LaIrSbO6 [P312] / r²SCAN / density of states within about 0.2 eV of the Fermi level: 0.460 states/eV per atom / spin polarisation near the Fermi level: -98.39 % / largest spin moment on one atom: 0.654 μB